{"compound": "AlGa2As3", "space_group": "P31m", "method": "LDA", "electron effective mass m* [m₀]": 0.05}
{"compound": "BaCuSn3", "space_group": "I4mm", "system": "(100) surface, 4.9 Å film", "method": "r2SCAN", "work function Φ [eV]": 3.89}
{"compound": "Ge3SSeTe", "space_group": "P1", "system": "neutral S vacancy (V(S)) (site 1 of 2), 36 atoms per supercell, pure elements as reference", "method": "r2SCAN", "defect formation energy [eV]": 1.86}
{"compound": "ZnRh3Nb2(1 1 0) surface", "space_group": "P4/mmm", "system": "slab thickness = 8.1 Å", "method": "HSE06", "calculated E_gap [eV]": 0.00}
{"compound": "InCaCsBr6", "space_group": "P312", "method": "PBEsol", "calculated maximum gap around the Fermi energy [eV]": 2.886, "calculated HOMO-LUMO gap [eV]": 2.886}
{"compound": "Sr4CaCdN2Bi2", "space_group": "P4/mmm", "method": "r2SCAN", "Hill-averaged shear modulus GH [GPa]": 40.18, "aggregate Young's modulus Y (VRH) [GPa]": 96.08, "elastic tensor component C11 [GPa]": 102.4, "elastic tensor component C12 [GPa]": 17.03, "elastic tensor component C13 [GPa]": 31.27, "elastic tensor component C33 [GPa]": 112.1}
{"compound": "MoWNb(1 0 0) surface", "space_group": "C2/m", "system": "slab thickness = 7.8 Å", "method": "PBEsol", "calculated E_gap [eV]": 0.00}
{"compound": "BiCuBaSe3", "space_group": "P-1", "system": "Co-for-Cu substitution (Co(Cu)), on 1 of 6 sublattice sites", "method": "r²SCAN+rVV10", "remark": "doubtful: it includes the strain energy of another functional's geometry", "substitution energy [eV]": 0.66}
{"compound": "ZrGeSiN4", "space_group": "I212121", "system": "neutral N vacancy (V(N)) (4-fold site), 28 atoms per supercell, pure elements as reference", "method": "r2SCAN", "defect formation energy [eV]": 2.98}
{"compound": "ZnSeO3", "space_group": "Pnma", "system": "Bi substituting for Zn, 1 in 8", "method": "TASK", "net spin magnetization integrated over the cell [μB]": 0.994, "largest local spin magnetic moment μ_spin [μB]": 0.348}
{"compound": "AlGa5N5As", "space_group": "P3", "method": "PET-OMat-S (machine-learned potential)", "bulk elastic modulus [GPa]": 139}
{"compound": "Pt4Ni5", "space_group": "I4/mmm", "system": "(100) surface, 15.6 Å film", "method": "PBEsol", "electronic density of states near the Fermi level (within about 0.2 eV) [states/eV per atom]": 1.681, "DOS spin polarization near EF [%]": -53.20, "largest local spin magnetic moment μ_spin [μB]": 0.845}
{"compound": "FeWNb14", "space_group": "P4/mmm", "system": "neutral Fe-on-Nb antisite (Fe(Nb)) (site 1 of 5), simulation box of 32 atoms", "method": "r²SCAN-L", "electronic density of states near the Fermi level (within about 0.4 eV) [states/eV per atom]": 1.121}
{"compound": "NiSiSe", "space_group": "Pca21", "system": "(010) surface, 11.4 Å film", "method": "HSE06", "ionisation energy [eV]": 5.54}
{"compound": "PdCoSr2N", "space_group": "P4/mmm", "system": "Hf-for-Sr substitution (Hf(Sr)), on 1 of 12 sublattice sites", "method": "r2SCAN", "electronic density of states near the Fermi level (within about 0.4 eV) [states/eV per atom]": 0.449}
{"compound": "zinc-blende MgSe", "space_group": "F-43m", "method": "DD-r²SCANH", "calculated maximum gap around the Fermi energy [eV]": 4.570, "calculated HOMO-LUMO gap [eV]": 4.570, "measured": "band gap = 4.0 eV (zincblende)"}